Computed values

CaZnGe (P-62m) / DFT (PBEsol) / E_form -0.52 eV per atom
indium disilicate (C2/m, monoclinic) / r2SCAN meta-GGA / E_form -2.54 eV per atom
Mg2Pb3Se3S2 (Imm2, orthorhombic) / DFT-LDA (remark: doubtful: it includes the strain energy of another functional's geometry) / E_form -0.81 eV per atom
Ag8Al (I4/mmm, tetragonal) / r2SCAN meta-GGA / E_form -0.02 eV per atom
ordered Ge1.5Si1.5N4 (Cc, monoclinic) / MACE-MPA-0 (machine-learned potential) / E_form -0.62 eV per atom
CaTlSbCl6 (P312, trigonal) / HSE06 hybrid DFT / E_form -1.49 eV per atom
Au8Cu6InGa (Cmmm, orthorhombic) / SevenNet-l3i5 (machine-learned potential) (remark: doubtful: it relaxed to a cell whose proportions differ from the given one's by over 8%) / E_form -0.08 eV per atom
CuCdAlS3 (Cm) / r2SCAN meta-GGA / E_form -0.91 eV per atom